First-principles data

Q: What does r²SCAN-D4//ωB97X-D3(BJ) give for the gas-phase insertion reaction of SiF$_{2}$ with WO$_{2}$Cl$_{2}$ giving WO$_{2}$(SiClF$_{2}$)Cl (remark: the same calculation in ωB97M-V missed its lab check on transition metals' reaction enthalpies; a species has a lower, rearranged form)?
A: The enthalpy change of the reaction at 298 K is -112.1 kJ mol⁻¹.

Task: estimate the PBE0-D3(BJ) result for the gas-phase reaction AlCl2(NiPr2) → AlHCl2 + iPrN=CMe2 (remark: not checked against measurements).
Answer: reaction enthalpy ΔH$_{r}$ at T = 298 K 159.8 kJ mol⁻¹ and molar reaction entropy Δ_rS_m at 298 K and 1 bar 194 J/(mol K)

Q: What does ωB97M(2)//PBE0-D3(BJ) give for the gas-phase reaction SiCl3(OMe) → SiHCl3 + HCHO (remark: not checked against measurements)?
A: The reaction enthalpy ΔH$_{r}$ at T = 298 K is 197.4 kJ mol⁻¹.

Q: What does PW6B95-D3(BJ)//ωB97X-D3(BJ) give for gas-phase silyl group transfer between ZnCl$_{2}$ and Si$_{2}$H$_{6}$ producing Zn(SiH$_{3}$)Cl and SiH$_{3}$Cl (remark: not checked against measurements)?
A: The enthalpy change of the reaction at 298 K is -5.0 kJ mol⁻¹.